DFT results

Crystal	Space group	Case	Functional	Result
Rb2Hg3Ti2S8	#2	-	optB88-vdW	calculated smallest direct gap 1.892 eV
EuPtAl2	#160	-	DFT-PBEsol	energy of formation -0.77 eV per atom
Ir8Li3HgGe4	#139	-	DFT-PBEsol	energy of formation -0.11 eV per atom
La2Ru2CPb2	#12	pressure: 0.5 GPa	DFT (r2SCAN)	longest distance from C to its first shell of neighbours 1.855 Å; change in volume -0.633 %